Within SevenNet-l3i5 (machine-learned potential), Rb₂TeO₂F₄ [I4/m] is found to have a G_Hill of 5.97 GPa, a Young's modulus (Voigt–Reuss–Hill average) of 14.94 GPa, an elastic stiffness constant C11 of 15.90 GPa, an elastic stiffness constant C12 of 5.79 GPa, an elastic stiffness constant C13 of 6.42 GPa and an elastic stiffness constant C33 of 21.96 GPa. SrZnO₂ (strontium zinc oxide) [P3₁21] was studied in rigid-ion Morse (force field), where its G_Hill equals 25.77 GPa, its Young's modulus (Voigt–Reuss–Hill average) equals 70.33 GPa, its elastic stiffness constant C11 equals 131.8 GPa, its elastic stiffness constant C12 equals 82.45 GPa, its elastic stiffness constant C13 equals 64.49 GPa and its elastic stiffness constant C33 equals 104.6 GPa. NbNiCo₄ intermetallic [F4̄3m] was studied in PET-OMat-S (machine-learned potential), where its G_Hill equals 75.44 GPa, its Young's modulus (Voigt–Reuss–Hill average) equals 199.3 GPa, its elastic stiffness constant C11 equals 274.9 GPa, its elastic stiffness constant C12 equals 140.4 GPa, its elastic stiffness constant C44 equals 81.44 GPa and its Poisson's ratio (Voigt–Reuss–Hill average) equals 0.321. TaHf2MoCo2 [Fmm2] was studied in SevenNet-l3i5 (machine-learned potential), where its G_Hill equals 38.52 GPa, its Young's modulus (Voigt–Reuss–Hill average) equals 108.3 GPa, its Poisson's ratio (Voigt–Reuss–Hill average) equals 0.406, its speed of sound (longitudinal, polycrystalline) equals 4.342 km s⁻¹, its polycrystalline transverse sound velocity equals 1.727 km s⁻¹ and its elastic-constant Debye temperature T_D equals 230.6 K. Ni₂PdInSn₂ intermetallic [Imma] was studied in PET-OMat-S (machine-learned potential), where its G_Hill equals 40.62 GPa, its Young's modulus (Voigt–Reuss–Hill average) equals 108.2 GPa, its highest Gamma-point phonon wavenumber of the calculated cell equals 235.3 cm^-1, its ΔE_mix vs. P6/mmm Ni₃InSn₂ and P6/mmm Pd₃InSn₂ equals 25.31 meV/atom, its Poisson's ratio (Voigt–Reuss–Hill average) equals 0.333 and its speed of sound (longitudinal, polycrystalline) equals 4.361 km s⁻¹. quaternary Heusler GaCoFeCr [F4̄3m] was studied in PET-OMat-S (machine-learned potential), where its G_Hill equals 69.78 GPa, its Young's modulus (Voigt–Reuss–Hill average) equals 180.8 GPa, its elastic stiffness constant C11 equals 194.2 GPa, its elastic stiffness constant C12 equals 124.3 GPa, its elastic stiffness constant C44 equals 110.5 GPa and its Poisson's ratio (Voigt–Reuss–Hill average) equals 0.296. HfZrCu [I4mm] was studied in PET-MAD-S 1.6 (machine-learned potential), where its G_Hill equals 47.04 GPa, its Young's modulus (Voigt–Reuss–Hill average) equals 122.7 GPa, its elastic stiffness constant C11 equals 149.9 GPa, its elastic stiffness constant C12 equals 62.70 GPa, its elastic stiffness constant C13 equals 89.90 GPa and its elastic stiffness constant C33 equals 162.9 GPa. Within DFT (PBEsol), K₂Fr₄I₅Br [C2/m] is found to have a G_Hill of 4.82 GPa, a Young's modulus (Voigt–Reuss–Hill average) of 12.56 GPa, a highest Gamma-point phonon wavenumber of the calculated cell of 107.7 cm^-1, a ΔE_mix vs. P3̄m1 Fr₂KI₃ and P3̄m1 Fr₂KBr₃ of 1.529 meV/atom, a Poisson's ratio (Voigt–Reuss–Hill average) of 0.304 and a speed of sound (longitudinal, polycrystalline) of 1.945 km s⁻¹.